Simulation summary

formula, symmetry, case, method, density of states within about 0.2 eV of the Fermi energy [states/eV per atom]
La5Ir2, C2/c, "(001) surface, 10.9 Å film", MS1, 1.095
intermetallic YScIrZn (110) surface, #216, film thickness 7.1 Å, HSE06 hybrid DFT, 0.580